Simulation summary

AlN (R3m), absolute temperature 300 K by r2SCAN => phononic part of the thermal conductivity 230 W/(m·K), lattice thermal conductivity κ_l in the absence of isotopic disorder 230 W/(m·K), lattice thermal conductivity κ_L for 100 nm grains 82 W/(m·K), lattice heat diffusivity 96 mm²/s, constant-volume heat capacity 2.38 MJ/(m³ K), anharmonic linewidth/frequency (heat-capacity-weighted, %) 0.18; vs observed: AlN (P63mc): thermal conductivity 260 W/(m K) (ceramic, >99.8% purity)
Bi6TeO12 (R-3), absolute temperature 600 K by r2SCAN+rVV10 => phononic part of the thermal conductivity 1.5 W/(m·K), lattice thermal conductivity κ_l in the absence of isotopic disorder 1.5 W/(m·K), lattice thermal conductivity κ_L for 100 nm grains 1.3 W/(m·K), lattice heat diffusivity 0.57 mm²/s, constant-volume heat capacity 2.57 MJ/(m³ K), anharmonic linewidth/frequency (heat-capacity-weighted, %) 8.0
MgFeF5 (P2_1/c), absolute temperature 300 K by r2SCAN+U => κ_lat (a axis) 2.4 W/(m·K), lattice thermal conductivity along the b axis 2.6 W/(m·K), lattice thermal conductivity along the c axis 2.0 W/(m·K)
Ca2PI (R-3m), absolute temperature 600 K by r2SCAN+rVV10 => κ_lat (a axis) 1.7 W/(m·K), lattice thermal conductivity along the b axis 1.7 W/(m·K), lattice thermal conductivity along the c axis 0.95 W/(m·K)
Ba3Al(BO3)3 (R-3), absolute temperature 600 K by r2SCAN => κ_lat (a axis) 1.6 W/(m·K), lattice thermal conductivity along the b axis 1.6 W/(m·K), lattice thermal conductivity along the c axis 2.2 W/(m·K)
CaAl2O(BO3)2 (R-3c), at 600 K by r2SCAN => κ_lat (a axis) 2.4 W/(m·K), lattice thermal conductivity along the b axis 2.4 W/(m·K), lattice thermal conductivity along the c axis 2.0 W/(m·K)
MgAl2Te2Se2 (P1), absolute temperature 300 K by r2SCAN+rVV10 => κ_lat (a axis) 5.4 W/(m·K), lattice thermal conductivity along the b axis 5.7 W/(m·K), lattice thermal conductivity along the c axis 7.4 W/(m·K)
CoMnTeO6 (P4_2nm), absolute temperature 300 K by r2SCAN+U => κ_lat (a axis) 22 W/(m·K), lattice thermal conductivity along the b axis 22 W/(m·K), lattice thermal conductivity along the c axis 26 W/(m·K)
BaPtO3 (P6_3mc), absolute temperature 600 K by r2SCAN => κ_lat (a axis) 1.1 W/(m·K), lattice thermal conductivity along the b axis 1.1 W/(m·K), lattice thermal conductivity along the c axis 12 W/(m·K)
mawsonite (Cu6Fe2SnS8), absolute temperature 300 K by r2SCAN => κ_lat (a axis) 4.2 W/(m·K), lattice thermal conductivity along the b axis 4.2 W/(m·K), lattice thermal conductivity along the c axis 4.3 W/(m·K)
NiGeTeO6 (P-31c), absolute temperature 600 K by r2SCAN+U => κ_lat (a axis) 7.3 W/(m·K), lattice thermal conductivity along the b axis 7.3 W/(m·K), lattice thermal conductivity along the c axis 5.1 W/(m·K)
Ba2PtHfO6 (Fm-3m), absolute temperature 300 K by r2SCAN => phononic part of the thermal conductivity 8.9 W/(m·K), lattice thermal conductivity κ_l in the absence of isotopic disorder 9.0 W/(m·K), lattice thermal conductivity κ_L for 100 nm grains 6.0 W/(m·K), lattice heat diffusivity 3.6 mm²/s, constant-volume heat capacity 2.45 MJ/(m³ K), anharmonic linewidth/frequency (heat-capacity-weighted, %) 1.4